First-principles data

formula & case & method & remark & result \\
\hline
protonolysis reaction SiCl3NH2(g) + NH3(g) → SiCl2(NH2)2(g) + HCl(g) & - & CCSD(T)//ωB97X-D3(BJ) & the same calculation in ωB97M-V missed its lab check on activation energies & activation enthalpy at 298 K relative to the separated reactants on the singlet surface 37.0 kJ mol⁻¹ \\
amorphous In-Zn oxide (In:Zn = 1:2) & O atom (bonded to 1 In and 3 Zn; to 2 In and 2 Zn without the defect; 2.90 Å from the defect) at interstitial H (charge -1; as a hydroxyl; nearest metals Zn at 2.2 Å, Zn at 2.2 Å, Zn at 2.6 Å, In at 2.7 Å and In at 2.9 Å) & DFT-r2SCAN & such values missed their lab check; a learned potential made the glass; it may ionize in a larger cell; metals trap two of the electrons, and in HSE06 such forms are almost never as stable as charge +1 & ¹⁷O C_Q 1.48 MHz; ηQ 0.14 \\